| crystal | space group | system | functional | remark | result |
|---|---|---|---|---|---|
| orthorhombic Li3TaSe2Te2 | Cmm2, #35 | uniaxially strained by +1.5% along [010] | r2SCAN | - | static dielectric constant 4.5 |
| tetragonal Ca2Sn2SiP | P4mm, #99 | - | HSE06 | - | density of states within about 0.2 eV of the Fermi level 0.319 states/eV per atom |
| monoclinic aluminum bismuth oxide (AlBiO2) | C2/m, #12 | - | TM | - | volume 13.6 Å³ per atom |
| triclinic Cd2PbSiPAs3 | P1, #1 | - | SevenNet-0 (machine-learned potential) | - | volume 27.5 Å³ per atom |
| Y2ScInN4 | Cmmm | +1.2% biaxial strain in the (001) plane | r2SCAN | - | volume 13.7 Å³ per atom |
| tetragonal SrZn2SiAs | I4mm, #107 | - | PBEsol | - | volume 19.6 Å³ per atom |
| cubic zinc nitride (ZnN) | F-43m, #216 | fixed CoN cell | r2SCAN | without LO-TO splitting | highest zone-center phonon 621 cm⁻¹ |
| rhombohedral In2Ga3AsSb4 | R3m, #160 | - | PET-OMat-S+D3(BJ) (machine-learned potential) | without LO-TO splitting | highest zone-center phonon 244 cm⁻¹ |
| hexagonal intermetallic Au5Ag | P-62m, #189 | +2.25% shear deformation between [0001] and [11-20] | WC | - | density of states within about 0.2 eV of the Fermi level 0.295 states/eV per atom |
| Zn8S6TeSe | Pm | - | r2SCAN | - | lowest optical phonon at the zone centre (negative if imaginary) 58.95 cm⁻¹ |
| tetragonal potassium sodium copper oxide (KNa2CuO2) | I4/mmm, #139 | - | SevenNet-l3i5 (machine-learned potential) | - | volume 17.2 Å³ per atom |
| rhombohedral ScC3O6H3 | R3m, #160 | - | r2SCAN | - | static dielectric constant 11.0 |
| Cs3KH4 | Pm-3m | - | PBEsol | - | mean electronic relative permittivity 3.192; long-wavelength refractive index (mean over directions) 1.787; birefringence (extraordinary less ordinary index) 0.000 |
| rhombohedral indium gallium arsenide (In2Ga5As7) | R3m, #160 | - | HSE06 | - | calculated band gap 0.64 eV |
| trigonal Sn2PtS3Se3 | P3m1, #156 | uniaxially strained by -2.4% along [0001] | HISS | - | calculated band gap 1.01 eV |
| HfSi2C3 | Pmm2 | - | LDA | doubtful: it includes the strain energy of another functional's geometry | formation energy -0.04 eV per atom |